reaction MoH2Cp2* → MoHCp2* + H* on Mo(110) precovered with 11.4 H per nm², 1.75 nm² cell by RPBE//rev-vdW-DF2 (remark: an adsorbed state may be short-lived) → activation barrier from the adsorbed reactant 0.40 eV
reaction CH2C(C)CH* → CH2CC* + CH* on Ru/Si-terminated CsCl-type RuSi(110) by optB88-vdW//rev-vdW-DF2 (remark: the same calculation in rev-vdW-DF2 missed its lab check) → activation barrier from the adsorbed reactant 0.83 eV
the reaction Al(CH3CH(CH2)CH3)2(acac)* → Al(CH3CH(CH2)CH3)2* + acac* on Al/Ni-terminated NiAl(110), acac: acetylacetonate by optB88-vdW//rev-vdW-DF2 (remark: the same calculation in rev-vdW-DF2 missed its lab check; only an estimate, as no saddle converged) → activation barrier from the adsorbed reactant 1.01 eV, energy of the transition state relative to the gas-phase reactant -0.31 eV
decomposition of adsorbed Mo((CH3)3CNH)(NH2) to adsorbed Mo(NH2) and (CH3)3CNH on the (001) surface of β-Mo2N terminated by molybdenum and nitrogen by RPBE//rev-vdW-DF2 (remark: the program warned about an electronic state) → activation barrier from the adsorbed reactant 1.24 eV